First-principles data

[DD-PBE0 on HSE06 geometries] AlN (aluminum nitride), Va_Al-Si_Al associate, charge +1, spin 3/2, about C1 symmetry, nucleus: Al with 4 N at 1.87 to 1.92 Å, 5.05 Å from the atom with the most spin (remark: the ground state is unsure): ²⁷Al C_Q = -3.00 MHz, spin density integrated over the atom's Voronoi cell = 0.001 electrons
[DFT-HSE06] α-Al2O3 in R-3c, Hf on Al's site next to a vacancy of Al, charge -3, spin 1/2, about C1 symmetry, nucleus: Al with 6 O at 1.83 to 1.99 Å, 2.92 Å from the atom with the most spin: ²⁷Al C_Q = 2.46 MHz, η_Q = 0.37, spin density integrated over the atom's Voronoi cell = 0.009 electrons, s contribution to the site's PAW-sphere spin magnetisation = 0.002 electrons, N_d↑ − N_d↓ in the atom's PAW sphere = 0.003 electrons